Computed values

Calculations on the reaction O-H* + Hf(NMe2)4 → O-Hf(NMe2)3* + HNMe2 (Hf(NMe2)4 = tetrakis(dimethylamido)hafnium) at a full inhibitor layer of dichlorodimethylsilane (bound by SiMe2Cl2 + H* → SiC2H6Cl* + HCl; 3.3 per nm²), less one molecule per cell, on OH-terminated amorphous HfO2 (6.7 OH nm⁻²) (1.19 nm² cell) with HSE06-D3(BJ)//r²SCAN+rVV10 (remark: not checked against measurements; one patch of a glass that a learned potential made; the top may be a constrained point on the way into the layer) yield an apparent barrier (transition state vs. separated reactants) of -0.33 eV, an activation energy from the adsorbed state of 0.54 eV and a change in transition-state energy on inhibition, inhibited minus uninhibited, most favourable site on each surface of 1.72 eV. Calculations on the reaction Si2Cl6 → Si(SiCl3)Cl2* + Cl* at a full inhibitor layer of aniline (bound by aniline → C6H6N* + ½ H2; 2.7 per nm²), less one molecule per cell, on W (110), bare (1.48 nm² cell) with rev-vdW-DF2//r²SCAN+rVV10 (remark: not checked against measurements; other bonds change too) yield an apparent barrier (transition state vs. separated reactants) of -3.00 eV, a change in transition-state energy on inhibition, inhibited minus uninhibited, most favourable site on each surface of -2.44 eV and a ΔEr for forming the adsorbed products from the non-interacting reactants of -3.05 eV.